Simulation summary

We ran PBEsol on HSE06 geometries on a tantalum–strontium defect pair (Ta$_\text{Hf}$–Sr$_\text{Hf}$) in hafnium oxide in Pca2$_{1}$ (charge 0, spin 1/2, about C1 symmetry, nucleus: Ta with 7 O at 1.85 to 2.27 Å, part of the defect, 3.71 Å from the atom with the most spin) (remark: transition-metal guests' couplings missed their lab check; this charge is never the stable one; the electron may be partly the host's own; the isotropic part lacks core polarization) and found that its axial component b of the ¹⁸¹Ta hyperfine tensor (A∥ = A$_{iso}$ + 2b) is 0.08 MHz. When substitutional tantalum on the aluminum site in aluminum nitride (charge 0, spin 1, about C3v symmetry, nucleus: Ta with 5 N at 2.04 to 2.65 Å, part of the defect and with the most spin) is calculated with HSE06 (remark: transition-metal guests' couplings missed their lab check; the orbital term is left out, and may be large; the isotropic part lacks core polarization; in a test radical the isotropic part was over 25% off the all-electron value), the axial component b of the ¹⁸¹Ta hyperfine tensor (A∥ = A$_{iso}$ + 2b) is 24.8 MHz. When a tantalum–scandium defect pair (Ta$_\text{Hf}$–Sc$_\text{Hf}$) in HZO in Pc (polar orthorhombic phase, Hf and Zr in alternate (001) planes, charge +1, spin 1/2, about C1 symmetry, nucleus: Ta with 7 O at 1.92 to 2.24 Å, part of the defect, 4.35 Å from the atom with the most spin) is calculated with HSE06 (remark: transition-metal guests' couplings missed their lab check; the isotropic part lacks core polarization; in a test radical the isotropic part was over 25% off the all-electron value), the axial component b of the ¹⁸¹Ta hyperfine tensor (A∥ = A$_{iso}$ + 2b) is 0.69 MHz. We ran r2SCAN on HSE06 geometries on Ga on Zr's site next to Ta on Zr's site in monoclinic ZrO2 in P21/c (charge +1, spin 1/2, about C1 symmetry, nucleus: Ta with 7 O at 1.95 to 2.26 Å, part of the defect, 4.1 Å from the atom with the most spin) (remark: transition-metal guests' couplings missed their lab check; a lower, rearranged state exists; the isotropic part lacks core polarization; in a test radical the isotropic part was over 25% off the all-electron value) and found that its axial component b of the ¹⁸¹Ta hyperfine tensor (A∥ = A$_{iso}$ + 2b) is 0.26 MHz.